DFT results

With DFT-PBEsol, we obtain for GaN:Li,Hf (2.08 and 4.17 cat%, respectively), layered hexagonal structure with the layers fixed flat (stress-free, one quasi-random Ga45Hf2LiN48 cell) (remark: not checked against measurements) a lattice constant a of 3.326 Å and a lattice constant c of 4.712 Å. In the lab, AlAs (zincblende, F-43m) at ambient pressure shows a = 5.661 Å (298 K). With RPBE, we obtain for AlAs (space group F4̄3m) (under a constant hydrostatic pressure of 4 GPa) a lattice constant a of 5.662 Å. Calculations on cubic rocksalt (B1) GaN with calcium and tin substituting 25% and 25% of the cations, respectively (stress-free, one quasi-random Ga24Ca12Sn12N48 cell) with DFT-PBEsol (remark: not checked against measurements) yield a lattice constant a of 4.537 Å. With DFT (LDA), we obtain for rock salt ZnO with Na on 4.17% of the cation sites and Y on 4.17% of the cation sites (stress-free, one quasi-random Zn44Na2Y2O48 cell) (remark: not checked against measurements) a lattice constant a of 4.249 Å. With DFT (LDA), we obtain for ZB AlN containing 4.17% strontium and 4.17% zirconium (cation basis) (stress-free, one quasi-random Al44Sr2Zr2N48 cell) (remark: not checked against measurements) a lattice constant a of 4.411 Å. Calculations on layered hexagonal (held flat) Zn₀.₆₇Mg₀.₃₃O with S on 2.08% of the anion sites (stress-free, one quasi-random Zn32Mg16O47S cell) with DFT (LDA) (remark: not checked against measurements) yield a lattice constant a of 3.413 Å and a lattice constant c of 4.342 Å. With DFT-r2SCAN, we obtain for zinc blende ZnS with Ca on 25% of the cation sites (stress-free, one quasi-random Zn36Ca12S48 cell) (remark: not checked against measurements) a lattice constant a of 5.596 Å. With DFT (LDA), we obtain for layered hexagonal (held flat) AlN with Sr on 8.33% of the cation sites and Hf on 8.33% of the cation sites (stress-free, one quasi-random Al40Sr4Hf4N48 cell) (remark: not checked against measurements) a lattice constant a of 3.390 Å and a lattice constant c of 4.284 Å. With r2SCAN+rVV10, we obtain for the Ruddlesden-Popper phase Ba₃Hf₂O₇ ((001) film at -2% biaxial strain, space group Ccce, the ideal Ruddlesden-Popper cell's axes a ≤ b) (remark: not checked against measurements; its symmetry isn't settled) a lattice constant a of 4.077 Å, a lattice constant b of 4.077 Å, a lattice constant c of 22.024 Å, a volume per formula unit of 183.07 Å³ and a mean bond angle at the anions that join octahedra of 177.5 degrees. With r2SCAN+rVV10, we obtain for an anatase-phase TiO₂/SnO₂ superlattice with (100) interfaces (2 and 2 cation planes in turn, stress-free, space group Pmna, the ideal anatase cell's axes) (remark: not checked against measurements) a lattice constant a of 3.850 Å, a lattice constant b of 3.915 Å, a lattice constant c of 9.933 Å and a volume per formula unit of 37.42 Å³. Calculations on ZnO in the zinc blende structure with S on 2.08% of anion sites (stress-free, Zn48O47S cell) with DFT-PBEsol (remark: not checked against measurements) yield a lattice constant a of 4.563 Å. Calculations on rock-salt MgO with 2 Li in place of Mg and 2 F in place of O in a 16 f.u. cell (lowest arrangement found, stress-free, space group Fmmm, pseudocubic axes a ≤ b ≤ c) with DFT (LDA) (remark: not checked against measurements) yield a lattice constant a of 4.149 Å, a lattice constant b of 4.157 Å, a lattice constant c of 4.157 Å and a volume per formula unit of 17.93 Å³. Calculations on Hf₀.₅Zr₀.₅O₂:(Al,Mo) in the polar Pca2₁ phase, on 12.5% and 6.25% of cation sites respectively (stress-free, one quasi-random Hf13Zr13Al4Mo2O64 cell) with DFT (LDA) (remark: not checked against measurements) yield a lattice constant a of 5.195 Å, a lattice constant b of 4.945 Å and a lattice constant c of 4.978 Å. With r2SCAN+rVV10, we obtain for polar orthorhombic (Pca21) HfO₂ with Y on 3.12% of the cation sites and H on 1.56% of the anion sites (stress-free, one quasi-random Hf31YO63H cell) (remark: not checked against measurements) a lattice constant a of 5.235 Å, a lattice constant b of 5.025 Å and a lattice constant c of 5.054 Å. With DFT-PBEsol, we obtain for cubic rocksalt (B1) GaN with lithium and titanium substituting 4.17% and 8.33% of the cations, respectively (stress-free, one quasi-random Ga42Ti4Li2N48 cell) (remark: not checked against measurements) a lattice constant a of 4.226 Å. With DFT (LDA), we obtain for NaCl-type Zn₀.₆₇Mg₀.₃₃O with lithium substituting for 4.17% of the cations and charge-balancing vacancies at 2.08% of the oxygen positions (stress-free, one quasi-random Zn30Mg16Li2O47 cell) (remark: not checked against measurements) a lattice constant a of 4.190 Å.